Relaxed structures from a DFT study of the reaction Si-O + CH3OH → Si-OCH3 + H-O of one molecule with one Si-O bond in amorphous HfSiO4

They can include metastable forms, forms that only their symmetry keeps from distorting, and reference structures, such as a clean host or a free molecule. Many lattices were held, and may come from another functional. Learned potentials proposed many of the starting structures, and made any amorphous part.

A cell of the film with the gas or its products, at a minimum along the reaction's path (1 C, 4 H, 18 Hf, 73 O and 18 Si atoms), relaxed in r2SCAN+rVV10:
114
Lattice="11.5174 -0.1137 0.3405 -0.1137 11.4599 0.1998 0.3405 0.1998 11.2879" pbc="T T T"
H 3.616 3.805 0.852
O 4.561 0.053 1.065
O 0.751 8.346 1.11
Hf 1.216 1.566 1.308
O 9.693 9.045 1.327
O 8.264 11.28 1.31
O 8.581 2.258 1.354
O 0.981 3.541 1.409
H 5.325 3.858 1.405
O 11.147 0.366 1.501
Si 8.513 3.92 1.544
H 4.366 2.376 1.646
C 4.331 3.468 1.603
Si 10.749 7.788 1.557
O 10.02 4.296 1.956
O 7.491 7.026 2.006
O 3.527 9.216 2.078
O 2.52 6.188 2.248
Hf 7.745 9.228 2.247
Si 4.484 10.427 2.473
Hf 2.051 8.112 2.581
Hf 9.668 0.603 2.735
O 5.971 9.881 2.695
Si 11.309 3.744 2.782
O 7.503 4.175 2.795
O 2.128 1.062 2.924
O 3.873 3.959 2.867
O 10.462 7.109 2.999
O 4.998 6.268 3.341
O 10.995 2.276 3.475
Si 3.459 5.704 3.473
H 3.873 3.278 3.583
Hf 6.9 6.248 3.78
O 1.074 9.395 3.782
O 8.295 10.686 3.772
O 11.477 4.863 3.932
O 4.067 11.16 3.874
O 7.815 8.197 4.125
Si 2.999 0.687 4.21
O 8.728 1.685 4.254
Si 10.406 6.063 4.252
O 8.868 5.536 4.443
O 2.962 7.306 4.379
O 2.836 4.876 4.725
O 10.886 11.34 4.674
Hf 7.925 3.574 4.842
O 3.654 2.01 4.875
Si 0.52 10.378 4.889
Hf 7.347 0.218 5.043
O 6.292 4.696 4.964
O 6.552 2.086 5.295
O 1.821 11.337 5.462
O 10.922 6.757 5.587
Hf 10.614 1.584 5.663
Si 7.617 8.344 5.737
O 0.887 2.348 5.875
O 9.796 3.483 5.899
O 6.728 7.011 5.926
Si 3.208 7.647 5.928
O 3.968 9.09 5.919
O 6.598 9.615 6.058
Hf 2.488 3.619 6.157
O 5.24 11.491 6.308
O 8.72 0.215 6.374
O 11.407 9.437 6.488
Hf 5.059 1.985 6.715
O 8.876 8.6 6.671
Si 5.079 9.934 6.708
O 4.529 3.922 6.77
O 1.8 7.638 6.759
O 7.771 4.323 6.936
Hf 5.854 5.41 6.871
O 4.064 6.605 6.869
O 11.086 0.332 7.234
O 3.131 1.889 7.374
Si 9.334 4.145 7.361
O 1.735 4.81 7.432
Hf 11.317 7.48 7.355
Hf 1.496 0.806 7.519
Hf 9.675 10.253 7.656
O 9.949 5.52 7.975
O 6.395 2.169 8.162
O 9.764 2.881 8.302
O 4.83 9.782 8.281
O 2.272 10.646 8.427
Hf 2.463 6.337 8.5
O 6.125 5.67 8.811
O 0.465 6.661 8.847
O 10.571 8.736 8.814
O 0.63 1.949 8.88
Si 3.385 9.675 9.132
O 2.99 8.14 9.202
O 8.824 10.478 9.409
Si 10.744 2.526 9.585
Si 6.088 2.152 9.737
O 3.613 5.248 9.673
O 4.913 1.062 9.854
O 8.693 7.139 9.91
Si 5.174 5.136 10.021
Hf 10.342 5.789 10.056
O 5.606 3.586 10.295
O 10.893 3.929 10.376
O 9.916 1.437 10.452
Hf 9.405 8.983 10.522
O 3.694 10.246 10.615
O 7.303 1.659 10.68
Si 4.055 0.279 10.961
O 2.694 1.101 11.179
O 5.585 6.061 11.294
Si 8.656 1.314 11.429
Hf 7.369 6.816 11.411
O 8.492 5.018 11.52
O 7.619 8.895 11.506
O 10.661 7.112 11.551

A cell of the film after the reaction (1 C, 4 H, 18 Hf, 73 O and 18 Si atoms), relaxed in r2SCAN+rVV10:
114
Lattice="11.5174 -0.1137 0.3405 -0.1137 11.4599 0.1998 0.3405 0.1998 11.2879" pbc="T T T"
O 4.544 0.061 1.031
O 0.697 8.274 1.085
Hf 1.208 1.508 1.292
O 8.604 2.2 1.331
H 5.613 3.656 1.29
O 9.629 8.995 1.294
O 8.217 11.237 1.286
O 1.027 3.491 1.448
O 11.122 0.327 1.517
Si 8.546 3.865 1.521
Si 10.683 7.741 1.519
H 3.885 3.828 1.63
O 10.067 4.265 1.864
O 7.393 6.966 1.964
C 4.889 3.864 2.071
O 2.894 6.397 2.147
O 3.345 9.349 2.15
Hf 7.675 9.16 2.227
Si 4.448 10.454 2.455
O 5.107 5.16 2.623
Hf 1.966 8.108 2.575
O 5.893 9.796 2.593
Hf 9.611 0.566 2.717
H 5.004 3.087 2.847
Si 11.308 3.714 2.763
O 7.596 4.077 2.812
O 2.131 1.002 2.901
O 10.404 7.066 2.962
Si 3.812 6.036 3.429
O 10.945 2.264 3.463
Hf 6.822 6.166 3.727
O 0.996 9.357 3.805
O 8.216 10.654 3.751
H 3.755 3.833 3.929
O 11.471 4.862 3.894
O 4.148 11.218 3.873
O 5.019 6.967 4.084
O 7.761 8.129 4.086
Si 3.007 0.665 4.195
O 3.232 4.598 4.247
Si 10.361 6.04 4.234
O 8.706 1.629 4.271
O 8.831 5.517 4.435
O 2.655 7.071 4.445
O 10.855 11.321 4.683
Hf 7.913 3.53 4.831
O 3.623 1.977 4.896
O 6.267 4.641 4.941
Si 0.495 10.37 4.904
Hf 7.313 0.171 5.067
O 6.521 2.04 5.308
O 1.82 11.317 5.442
O 10.896 6.755 5.554
Hf 10.575 1.562 5.654
Si 7.604 8.313 5.696
O 0.872 2.348 5.829
O 3.893 9.08 5.786
O 9.792 3.475 5.859
Si 3.165 7.623 5.887
Hf 2.489 3.582 6.035
O 6.526 9.56 5.983
O 6.893 6.937 6.073
O 8.693 0.199 6.395
O 5.192 11.456 6.371
O 11.414 9.443 6.527
O 8.876 8.702 6.564
Si 5.011 9.868 6.641
Hf 5.029 1.976 6.718
O 4.48 3.916 6.658
Hf 5.837 5.408 6.832
O 1.798 7.724 6.793
O 7.741 4.253 6.907
O 4.048 6.623 6.854
O 1.754 4.986 7.061
O 11.081 0.332 7.227
Si 9.302 4.104 7.325
Hf 11.32 7.458 7.322
O 3.055 1.994 7.368
Hf 1.484 0.807 7.507
Hf 9.672 10.236 7.651
O 9.907 5.474 7.944
O 6.324 2.233 8.185
O 9.749 2.82 8.238
O 4.759 9.626 8.205
Hf 2.429 6.336 8.445
O 2.282 10.656 8.419
O 6.05 5.477 8.782
O 0.439 6.566 8.799
O 10.495 8.636 8.785
O 0.602 1.931 8.873
Si 3.352 9.62 9.114
O 2.901 8.099 9.236
O 8.809 10.436 9.406
Si 10.693 2.477 9.549
O 3.507 5.154 9.582
O 4.894 0.972 9.794
Si 6.016 2.127 9.756
O 8.61 7.054 9.88
Si 5.056 5.037 9.992
Hf 10.284 5.749 10.007
O 10.816 3.884 10.335
O 9.863 1.381 10.403
O 5.43 3.496 10.38
Hf 9.329 8.907 10.497
O 3.701 10.182 10.595
O 7.259 1.666 10.683
Si 4.034 0.226 10.931
O 2.662 1.035 11.141
O 5.476 6.04 11.195
Si 8.619 1.269 11.403
Hf 7.28 6.734 11.373
O 8.438 4.954 11.519
O 10.607 7.083 11.496
O 7.553 8.817 11.467

A cell of the film with the gas or its products, at a minimum along the reaction's path (1 C, 4 H, 18 Hf, 73 O and 18 Si atoms), relaxed in r2SCAN+rVV10:
114
Lattice="11.5174 -0.1137 0.3405 -0.1137 11.4599 0.1998 0.3405 0.1998 11.2879" pbc="T T T"
O 0.72 8.242 0.897
O 4.247 11.346 1.106
Hf 1.208 1.524 1.237
O 8.555 2.145 1.239
O 9.673 8.909 1.165
O 8.245 11.153 1.161
O 0.973 3.502 1.272
O 11.146 0.304 1.369
Si 8.472 3.804 1.432
Si 10.728 7.662 1.385
O 9.979 4.213 1.829
O 7.447 6.85 1.812
O 3.496 9.026 1.984
O 2.488 6.115 2.087
Hf 7.721 9.094 2.108
Si 4.429 10.283 2.309
Hf 1.951 8.009 2.403
O 5.94 9.773 2.389
Hf 9.634 0.46 2.591
Si 11.292 3.683 2.628
O 7.464 4.033 2.679
O 2.133 0.946 2.833
O 10.479 6.95 2.81
O 4.977 6.135 3.099
O 11.011 2.192 3.295
Si 3.428 5.771 3.346
Hf 6.885 6.08 3.615
O 1.005 9.251 3.636
O 8.29 10.528 3.591
O 4.072 10.989 3.741
O 11.456 4.753 3.824
O 7.834 7.993 3.89
Si 3.005 0.509 4.105
O 8.73 1.556 4.125
Si 10.361 5.945 4.105
O 3.058 4.446 4.153
O 8.85 5.377 4.299
O 2.883 7.088 4.304
O 10.851 11.221 4.478
Hf 7.832 3.404 4.746
Si 0.468 10.264 4.724
O 6.23 4.567 4.812
Hf 7.231 0.042 4.89
O 3.675 1.72 4.901
O 6.509 1.953 5.255
O 1.767 11.171 5.323
Hf 10.689 1.578 5.371
O 10.874 6.687 5.414
O 6.427 9.54 5.407
Si 7.455 8.288 5.471
O 0.935 2.289 5.617
O 6.647 6.885 5.677
O 3.981 8.944 5.748
Hf 2.598 3.499 5.83
Si 3.18 7.569 5.833
O 9.729 3.32 5.867
O 11.309 9.326 6.307
O 8.731 8.547 6.405
O 5.377 11.329 6.361
O 8.35 11.413 6.528
O 4.524 3.773 6.594
O 1.735 7.588 6.596
Hf 4.991 1.768 6.697
Hf 5.807 5.297 6.728
Si 5.018 9.758 6.744
O 7.699 4.28 6.778
O 4.012 6.504 6.775
O 10.949 0.309 6.941
O 1.809 4.817 6.993
Hf 11.262 7.332 7.203
O 3.04 1.798 7.322
Si 9.228 4.08 7.255
Hf 9.628 10.111 7.331
Hf 1.345 0.786 7.35
O 6.069 8.852 7.65
O 9.908 5.459 7.796
O 3.938 10.175 7.942
O 6.313 2.149 8.145
Hf 2.404 6.217 8.319
O 9.487 2.946 8.377
O 1.472 10.55 8.526
O 0.444 1.979 8.605
O 10.405 8.604 8.606
O 6.013 5.36 8.711
O 0.398 6.471 8.664
O 2.674 8.094 9.038
C 5.861 8.543 9.017
Si 2.794 9.695 8.988
H 4.904 8.048 9.197
O 8.732 10.334 9.23
H 6.673 7.852 9.252
H 7.975 10.921 9.366
Si 10.595 2.465 9.492
O 3.497 5.144 9.545
O 4.882 0.815 9.713
Si 5.962 2.016 9.699
H 5.934 9.431 9.65
O 8.653 6.937 9.78
Hf 10.292 5.613 9.901
Si 5.038 4.921 9.95
O 9.819 1.3 10.307
O 5.373 3.371 10.353
O 10.863 3.799 10.367
Hf 9.405 8.727 10.403
O 3.248 10.221 10.473
O 7.218 1.492 10.594
Si 3.866 0.194 10.803
O 2.646 1.215 11.016
O 5.491 5.878 11.188
Si 8.594 1.214 11.337
Hf 7.278 6.628 11.263
O 10.629 7.031 11.336
O 7.644 8.745 11.332
O 8.437 4.865 11.385

A cell of the film with the gas or its products, at a minimum along the reaction's path (1 C, 4 H, 18 Hf, 73 O and 18 Si atoms), relaxed in r2SCAN+rVV10:
114
Lattice="11.5174 -0.1137 0.3405 -0.1137 11.4599 0.1998 0.3405 0.1998 11.2879" pbc="T T T"
O 0.726 8.308 0.872
O 9.672 8.908 1.145
O 8.253 11.136 1.126
O 8.589 2.109 1.214
O 4.318 11.355 1.172
O 11.178 0.293 1.345
Hf 1.225 1.524 1.258
O 1.005 3.496 1.319
Si 10.743 7.673 1.349
Si 8.505 3.769 1.417
O 7.535 6.831 1.834
O 10.001 4.169 1.858
O 3.471 9.062 1.986
O 2.478 6.168 2.135
Hf 7.74 9.08 2.089
Hf 1.917 8.051 2.404
O 5.946 9.711 2.448
Si 4.455 10.261 2.362
Hf 9.654 0.473 2.546
Si 11.309 3.654 2.67
O 7.486 4.014 2.658
O 2.156 0.863 2.812
O 10.553 6.959 2.79
O 5.012 6.136 3.062
O 11.045 2.154 3.321
Si 3.459 5.836 3.365
Hf 6.913 6.097 3.61
O 8.296 10.554 3.567
O 1 9.238 3.689
O 11.471 4.746 3.847
O 4.095 10.947 3.805
O 7.871 8.016 3.902
Si 3.002 0.472 4.111
O 8.746 1.576 4.068
Si 10.389 5.959 4.082
O 3.049 4.521 4.176
O 8.87 5.396 4.266
O 3.02 7.195 4.319
O 10.862 11.207 4.503
Hf 7.883 3.431 4.692
O 3.669 1.727 4.847
O 6.267 4.579 4.801
Si 0.461 10.252 4.779
Hf 7.314 0.074 4.866
O 6.534 1.957 5.148
O 1.779 11.162 5.346
Hf 10.595 1.474 5.444
O 10.865 6.719 5.391
O 6.435 9.544 5.423
Si 7.501 8.292 5.48
O 0.894 2.25 5.66
O 6.673 6.901 5.677
O 9.747 3.329 5.803
Hf 2.56 3.485 5.785
Si 3.221 7.607 5.878
O 3.928 9.048 5.972
O 8.675 0.08 6.198
O 8.721 8.611 6.445
O 11.327 9.326 6.373
O 4.511 3.815 6.531
O 5.476 11.356 6.454
Hf 5.032 1.855 6.572
O 1.762 7.553 6.591
Hf 5.838 5.3 6.715
Si 5.194 9.76 6.711
O 7.729 4.261 6.765
O 4.062 6.526 6.783
O 10.997 0.279 7.046
O 1.844 4.781 7.006
Si 9.273 4.071 7.216
Hf 11.282 7.329 7.192
O 3.108 1.775 7.282
Hf 1.369 0.836 7.369
Hf 9.617 10.129 7.485
O 6.122 8.816 7.667
O 9.937 5.453 7.767
O 6.266 2.114 8.11
O 4.145 10.277 8.171
O 9.587 2.898 8.286
Hf 2.424 6.191 8.304
O 1.584 10.562 8.501
O 10.436 8.497 8.622
O 0.53 2.01 8.675
O 6.002 5.29 8.693
O 0.451 6.454 8.652
H 4.59 10.986 8.71
O 2.777 8.112 8.997
C 5.954 8.503 9.04
Si 2.802 9.689 9.093
H 6.711 7.739 9.218
H 4.967 8.091 9.256
O 8.798 10.332 9.271
Si 10.637 2.481 9.48
O 3.498 5.156 9.568
O 4.944 0.694 9.733
Si 5.97 1.979 9.672
H 6.161 9.371 9.667
O 8.633 6.932 9.788
Si 5.039 4.877 9.947
Hf 10.301 5.664 9.886
O 9.858 1.317 10.284
O 5.291 3.298 10.308
O 10.844 3.834 10.335
Hf 9.347 8.815 10.361
O 7.236 1.562 10.586
O 3.245 10.226 10.566
Si 3.911 0.194 10.896
O 2.73 1.255 11.058
O 5.538 5.808 11.183
Si 8.613 1.185 11.278
Hf 7.314 6.602 11.29
O 10.679 6.995 11.343
O 8.47 4.844 11.386
O 7.599 8.708 11.374

A cell of the film with the gas or its products, at a minimum along the reaction's path (1 C, 4 H, 18 Hf, 73 O and 18 Si atoms), relaxed in r2SCAN+rVV10:
114
Lattice="11.5174 -0.1137 0.3405 -0.1137 11.4599 0.1998 0.3405 0.1998 11.2879" pbc="T T T"
H 0.443 10.216 0.32
O 4.512 0.043 0.971
O 0.638 8.175 1.008
O 8.203 11.194 1.225
Hf 1.217 1.582 1.308
O 8.5 2.16 1.34
O 9.595 8.919 1.264
O 0.929 3.532 1.42
O 11.094 0.461 1.527
Si 8.427 3.827 1.509
Si 10.615 7.656 1.47
O 7.45 6.904 1.885
O 9.933 4.193 1.951
O 3.273 9.329 2.039
Hf 7.641 9.153 2.075
O 2.487 6.232 2.159
Si 4.402 10.412 2.372
Hf 1.888 8.106 2.496
O 5.817 9.691 2.45
Hf 9.548 0.545 2.704
Si 11.235 3.682 2.78
O 7.418 4.1 2.755
O 2.153 1.01 2.882
O 10.369 7.007 2.918
O 4.94 6.225 3.21
Si 3.388 5.863 3.43
O 10.949 2.229 3.503
Hf 6.848 6.169 3.669
O 0.903 9.305 3.723
O 8.097 10.664 3.692
O 4.133 11.143 3.822
O 11.418 4.814 3.913
O 7.645 8.135 3.939
Si 3.004 0.609 4.174
O 8.636 1.644 4.193
O 2.984 4.538 4.214
Si 10.315 5.993 4.18
O 8.788 5.475 4.387
O 2.863 7.195 4.392
O 10.779 11.252 4.623
Hf 7.83 3.523 4.802
O 6.231 4.68 4.914
Si 0.433 10.312 4.851
Hf 7.259 0.201 5.043
O 3.607 1.845 4.986
O 6.491 2.065 5.363
O 1.766 11.247 5.358
O 10.837 6.745 5.471
Si 7.465 8.363 5.533
Hf 10.564 1.534 5.587
O 0.861 2.322 5.788
O 9.722 3.41 5.833
O 6.669 6.996 5.847
O 3.856 9.123 5.799
Hf 2.491 3.609 5.897
Si 3.166 7.661 5.921
O 6.418 9.607 5.851
O 8.672 0.196 6.334
O 8.747 8.77 6.329
O 11.385 9.351 6.467
O 5.182 11.487 6.455
O 4.462 3.958 6.616
Si 4.982 9.902 6.649
O 1.781 7.693 6.745
Hf 4.956 1.996 6.77
Hf 5.836 5.389 6.839
O 4.064 6.653 6.844
O 7.738 4.341 6.886
O 1.751 4.994 7.023
O 11.078 0.265 7.115
Si 9.289 4.079 7.286
Hf 11.299 7.287 7.26
Hf 1.474 0.843 7.384
O 3.018 2.067 7.413
Hf 9.658 10.154 7.496
O 10.004 5.416 7.857
O 6.281 2.376 8.206
O 9.663 2.82 8.249
O 4.799 9.542 8.204
O 2.389 10.693 8.215
Hf 2.412 6.303 8.418
O 10.156 8.33 8.463
O 0.528 1.879 8.78
O 5.973 5.488 8.817
O 0.44 6.563 8.826
Si 3.345 9.642 9.029
O 2.762 8.162 9.193
O 8.938 10.394 9.313
Si 10.652 2.446 9.517
O 3.462 5.186 9.633
O 4.865 0.999 9.73
Si 5.973 2.177 9.766
O 8.587 6.92 9.822
H 0.786 8.803 9.881
Hf 10.261 5.672 9.973
Si 5.008 5.041 10.061
H 1.181 11.169 10.052
O 10.841 3.832 10.324
Hf 9.396 8.812 10.341
O 11.564 9.33 10.274
O 9.811 1.386 10.398
O 5.377 3.502 10.471
O 3.604 10.244 10.515
C 0.419 10.651 10.617
O 7.208 1.635 10.656
Si 3.997 0.274 10.877
H 11.039 11.143 11.013
O 2.659 1.128 11.129
O 5.441 6.02 11.279
Hf 7.275 6.692 11.318
Si 8.562 1.253 11.384
O 7.59 8.77 11.355
O 8.406 4.875 11.462
O 10.55 6.942 11.489

A cell of the film after the reaction (1 C, 4 H, 18 Hf, 73 O and 18 Si atoms), relaxed in r2SCAN+rVV10:
114
Lattice="11.5174 -0.1137 0.3405 -0.1137 11.4599 0.1998 0.3405 0.1998 11.2879" pbc="T T T"
O 10.19 6.508 0.564
O 0.629 8.463 0.862
O 4.328 0.034 1.005
O 8.165 11.085 1.134
H 10.141 5.756 1.208
Hf 1.1 1.443 1.263
O 8.482 2.079 1.291
O 0.827 3.414 1.266
O 11.023 0.241 1.445
Si 10.603 7.957 1.44
Si 8.37 3.726 1.476
O 7.491 6.878 1.769
O 9.886 4.159 1.893
O 2.384 6.198 2.145
Hf 7.519 9.1 2.092
O 3.191 9.234 2.082
O 9.511 8.913 2.16
Hf 1.71 8.053 2.422
O 5.708 9.707 2.404
Si 4.269 10.368 2.379
Hf 9.522 0.374 2.682
Si 11.211 3.592 2.703
O 7.383 4.026 2.741
O 2.088 1.017 2.862
O 10.938 6.997 2.883
O 4.902 6.04 3.04
O 10.948 2.116 3.39
Si 3.34 5.842 3.378
Hf 6.8 6.068 3.454
O 0.968 9.343 3.72
O 7.916 10.666 3.663
O 4.053 11.134 3.82
O 11.411 4.677 3.867
O 7.179 8.006 4.023
Si 2.972 0.655 4.146
O 8.617 1.678 4.068
Si 10.454 6.002 4.092
O 2.92 4.538 4.195
O 8.871 5.585 4.175
O 2.973 7.182 4.367
O 10.745 11.207 4.623
Hf 7.862 3.565 4.796
Si 0.478 10.337 4.824
O 3.588 1.9 4.937
Hf 7.217 0.273 4.99
O 6.359 4.887 4.995
O 6.484 2.169 5.311
O 1.753 11.309 5.367
Hf 10.564 1.564 5.526
O 10.938 6.626 5.482
Si 7.438 8.344 5.598
O 0.84 2.367 5.777
O 9.736 3.46 5.765
O 3.967 9.109 5.811
Hf 2.476 3.642 5.892
Si 3.247 7.658 5.89
O 8.908 8.86 5.882
O 6.527 9.686 5.992
O 5.285 0.087 6.158
O 8.72 0.356 6.191
O 11.465 9.357 6.44
O 6.866 7.15 6.485
O 4.492 4.012 6.59
Hf 4.942 2.056 6.72
O 1.839 7.703 6.691
Si 5.034 9.965 6.666
O 7.768 4.293 6.92
O 4.102 6.64 6.851
O 1.721 5.014 7.036
Hf 5.916 5.447 6.953
O 11.081 0.276 7.061
Hf 11.364 7.371 7.195
Hf 9.621 10.196 7.2
Si 9.331 4.065 7.263
Hf 1.464 0.85 7.386
O 3.011 2.079 7.379
O 10.027 5.399 7.867
O 9.735 2.76 8.144
O 6.213 2.33 8.22
O 4.806 9.705 8.227
O 10.112 8.455 8.339
O 2.324 10.698 8.265
Hf 2.456 6.318 8.389
O 0.522 1.849 8.812
O 0.447 6.684 8.825
O 8.447 10.401 8.788
O 6.045 5.48 8.964
Si 3.342 9.659 9.027
O 2.905 8.127 9.098
Si 10.63 2.415 9.481
O 3.475 5.163 9.601
H 0.747 9.345 9.583
O 4.773 0.958 9.762
Si 5.903 2.104 9.778
O 8.617 6.878 9.794
H 11.109 10.612 9.781
Hf 10.331 5.731 9.898
Hf 8.91 8.934 9.939
Si 4.984 4.98 10.121
O 10.753 3.852 10.24
O 9.759 1.339 10.324
O 5.328 3.434 10.499
C 11.592 9.897 10.461
O 3.567 10.171 10.543
O 7.156 1.557 10.642
Si 3.881 0.217 10.879
H 0.594 10.579 10.885
O 2.489 1 11.048
O 10.554 9.089 11.076
Hf 7.227 6.593 11.244
Si 8.529 1.177 11.341
O 7.457 8.718 11.314
O 5.396 5.927 11.375
O 8.316 4.806 11.466

A cell of the film with the gas or its products, at a minimum along the reaction's path (1 C, 4 H, 18 Hf, 73 O and 18 Si atoms), relaxed in r2SCAN+rVV10:
114
Lattice="11.2157 -0.1662 -0.1465 -0.1664 11.2739 -0.4924 -0.1392 -0.4889 11.7162" pbc="T T T"
O 2.459 9.574 -0.43
O 0.021 6.459 -0.155
O 7.025 8.99 -0.142
Si 8.071 10.299 -0.108
Si 9.222 3.084 -0.021
O 8.525 6.76 -0.045
Si 2.088 2.04 0.157
O 1.124 3.32 0.271
O 7.7 3.547 0.341
O 5.741 5.079 0.303
Hf 6.078 7.208 0.325
O 9.581 10.222 0.428
Hf 0.19 4.861 0.973
O 7.481 0.205 1.144
O 4.585 8.101 1.07
O 0.916 8.411 1.059
O 9.939 2.948 1.45
Hf 2.884 9.099 1.508
O 2.047 1.292 1.583
Si 8.732 6.77 1.558
Hf 10.766 9.447 1.769
O 3.778 10.918 1.849
Hf 5.721 0.675 1.851
O 5.881 2.583 1.867
O 7.192 6.421 2.022
O 9.776 5.596 2.11
O 1.591 5.712 2.074
O 9.337 8.084 2.213
Hf 6.39 4.393 2.303
O 1.366 10.53 2.374
H 2.89 4.019 2.699
Si 2.658 0.54 2.91
H 1.654 2.807 3.119
O 2.673 8.008 3.139
O 3.645 2.153 3.177
Si 1.851 6.671 3.346
C 2.63 3.208 3.364
Hf 9.828 2.519 3.496
O 4.937 4.813 3.49
O 7.792 4.022 3.736
Si 10.331 5.693 3.727
O 10.336 9.919 3.688
O 6.004 0.357 3.809
O 0.016 1.471 3.931
O 10.883 4.215 3.884
O 0.305 7.029 3.854
O 8.438 1.251 4.029
H 4.105 2.038 4.032
H 2.622 3.476 4.412
O 2.622 5.827 4.49
O 2.65 0.569 4.556
O 9.322 6.425 4.706
Si 7.078 0.942 4.844
Si 4.159 5.424 4.767
Hf 10.092 8.325 4.958
Hf 0.851 0.048 5.125
O 5.029 6.731 5.139
O 8.236 8.904 5.21
Si 7.506 3.717 5.337
O 0.979 9.356 5.276
O 6.565 2.398 5.428
O 9.051 3.357 5.822
O 5.613 9.216 5.838
O 4.035 4.315 5.949
Si 7.157 9.722 6.054
O 7.335 0.01 6.151
O 6.916 4.839 6.313
Si 4.951 7.832 6.294
O 0.708 6.735 6.643
O 0.861 0.944 6.844
O 3.445 7.886 6.884
Hf 1.481 8.595 6.995
O 10.444 8.637 6.953
O 0.036 4.155 7.236
Si 9.693 3.575 7.328
Si 3.598 4.188 7.506
O 5.812 7.285 7.598
O 7.515 9.44 7.642
Si 0.777 5.532 7.695
O 3.061 2.759 7.893
O 2.425 5.32 7.896
O 1.919 10.388 7.905
O 9.358 2.201 8.12
O 8.983 4.832 8.118
Hf 6.857 5.525 8.171
O 4.778 4.944 8.366
Hf 1.898 1.217 8.484
Hf 9.463 9.166 8.594
O 10.25 -0.267 8.956
Hf 3.755 6.84 9.026
O 8.071 7.104 8.967
O 2.009 8.126 8.984
O 0.206 5.938 9.149
O 3.907 0.641 9.321
Si 10.149 1.317 9.252
Hf 6.522 8.516 9.328
O 4.552 8.9 9.297
O 0.399 2.142 9.393
Hf 2.925 10.087 9.665
O 7.172 4.435 9.828
O 10.404 7.944 9.897
Hf 9.553 5.817 9.98
O 5.646 6.709 10.041
O 7.969 9.893 9.973
O 5.716 2.33 10.359
O 2.807 6.336 10.619
O 1.759 0.397 10.725
Si 4.492 1.327 10.67
O 9.289 1.381 10.671
Hf 1.081 7.406 10.737
Si 6.432 3.62 10.982
O 9.741 3.9 10.996
O 3.398 2.223 11.477
O 4.754 -0.009 11.586

A cell of the film with the gas or its products, at a minimum along the reaction's path (1 C, 4 H, 18 Hf, 73 O and 18 Si atoms), relaxed in r2SCAN+rVV10:
114
Lattice="11.2157 -0.1662 -0.1465 -0.1664 11.2739 -0.4924 -0.1392 -0.4889 11.7162" pbc="T T T"
O 0.013 6.387 -0.094
O 6.996 8.994 -0.121
Si 8.071 10.286 -0.136
Si 9.235 2.993 0.03
O 8.502 6.713 -0.011
Si 2.257 2.131 0.122
O 1.174 3.305 0.223
O 7.67 3.369 0.333
O 5.784 5.004 0.296
Hf 6.142 7.136 0.31
O 9.585 10.179 0.371
O 0.96 8.371 1.013
O 7.547 0.256 1.077
Hf 0.234 4.786 1.086
O 4.61 7.92 1.136
Hf 2.971 8.995 1.431
O 9.906 2.891 1.51
Si 8.733 6.71 1.595
O 2.542 1.739 1.722
Hf 10.782 9.376 1.668
O 3.825 10.851 1.688
Hf 5.785 0.646 1.822
O 5.674 2.549 1.987
O 7.19 6.357 2.043
O 1.584 5.841 2.116
O 1.318 10.694 2.075
O 9.776 5.558 2.202
O 9.334 8.063 2.167
H 1.205 2.621 2.343
Hf 6.301 4.358 2.346
Si 2.716 0.472 2.707
O 0.847 3.368 2.868
O 2.464 8.236 3.169
H 2.789 3.765 3.433
O 4.789 4.905 3.39
Si 1.776 6.811 3.385
Hf 9.858 2.549 3.577
O 10.509 9.88 3.58
O 6.052 0.216 3.75
O 7.688 4.059 3.798
C 1.84 3.544 3.915
Si 10.183 5.761 3.858
O 11.108 1.215 4.034
O 8.363 1.337 3.991
O 0.226 7.031 3.958
O 2.8 0.73 4.273
O 10.527 4.308 4.318
H 1.916 2.633 4.493
O 2.663 6.123 4.539
H 1.494 4.34 4.55
Si 4.141 5.521 4.731
O 9.159 6.634 4.693
Si 7.016 0.948 4.807
Hf 10.081 8.431 4.943
Hf 1.044 0.004 4.984
O 5.122 6.742 5.132
O 8.283 9.14 5.161
O 1.028 9.38 5.323
O 6.422 2.384 5.363
Si 7.419 3.66 5.38
O 5.628 9.229 5.848
O 3.975 4.389 5.877
O 8.903 3.209 5.96
Si 7.149 9.806 6.063
O 7.253 0.099 6.182
Si 4.988 7.831 6.296
O 6.872 4.796 6.366
O 1.112 0.921 6.684
O 0.701 6.66 6.704
O 3.472 7.859 6.88
O 10.455 8.588 6.948
Hf 1.474 8.519 7.013
O 0.014 4.072 7.268
Si 9.666 3.502 7.383
Si 3.634 4.184 7.444
O 5.842 7.281 7.603
O 7.522 9.427 7.626
Si 0.773 5.44 7.734
O 3.198 2.717 7.81
O 2.424 5.24 7.917
O 1.862 10.341 7.963
O 9.449 2.154 8.248
O 8.987 4.788 8.152
Hf 6.874 5.512 8.198
Hf 2.032 1.175 8.348
O 4.799 4.938 8.327
Hf 9.47 9.069 8.601
O 10.268 -0.366 8.975
Hf 3.769 6.795 9.02
O 8.093 7.092 8.983
O 2.014 8.045 8.977
O 0.218 5.818 9.206
O 3.939 0.547 9.252
Si 10.252 1.208 9.312
Hf 6.519 8.498 9.311
O 4.553 8.867 9.309
O 0.551 1.932 9.396
Hf 2.913 10.046 9.678
O 7.239 4.441 9.878
O 10.428 7.856 9.903
O 7.967 9.852 9.949
Hf 9.552 5.726 10.038
O 5.67 6.671 10.035
O 5.79 2.307 10.22
Si 4.564 1.31 10.544
O 2.841 6.249 10.608
Hf 1.094 7.282 10.729
O 9.439 1.294 10.751
O 1.89 0.265 11.027
Si 6.478 3.554 10.967
O 9.737 3.841 11.094
O 3.455 2.313 11.2
O 2.392 8.939 11.25
O 4.821 0.045 11.543
